DFT results

Formula & Space group & Case & Method & Remark & Substitution energy [eV] \\
\hline
β-Y2Si2O7 & C2/m & Ag substituting for Y, 1 in 6 & MACE-MPA-0 (machine-learned potential) & - & 10.37 \\
Zn8S3Se3Te2 & P3m1 & Sb substituting for Te (site 1 of 2), 1 in 6 & SevenNet-l3i5 (machine-learned potential) & - & 1.16 \\
stannite Cu2CdGeTe4 & - & Pd atom occupying a Cu lattice site, 1 in 8 & PBEsol & - & 0.08 \\
intermetallic Ti4Rh3Co & P4/mmm, no. 123 & vanadium atom occupying a Ti lattice site (13-fold site), 1 in 16 & r²SCAN+rVV10 & doubtful: it includes the strain energy of another functional's geometry & 0.61 \\
MgLa2N2 & I4/mmm & Cd substituting for Mg, 1 in 5 & r2SCAN & - & 0.24 \\
ordered Cd0.5Hg0.125Zn0.375Se & P3m1, no. 156 & As atom occupying a Se lattice site (site 4 of 8), 1 in 24 & r²SCAN+D3(BJ)-ATM & - & 2.20 \\
ordered ZnSn0.5Si0.5As2 & I-4, no. 82 & Cu atom occupying a Zn lattice site (site 1 of 2), 1 in 8 & PBEsol & doubtful & 0.76 \\
TaCrN (tantalum chromium nitride) & P31m, no. 157 & S atom occupying a N lattice site (site 2 of 2), 1 in 9 & rev-vdW-DF2 & doubtful: it includes the strain energy of another functional's geometry & 0.89 \\